First-principles data

1. orthorhombic copper metavanadate [Pbcn, No. 60]: DFT-HSE06 computed bandgap 2.98 eV
2. hawleyite (cadmium sulfide): DFT-HSE06 computed bandgap 2.10 eV [experiment: band gap = 2.42 eV (sphalerite, 298 K)]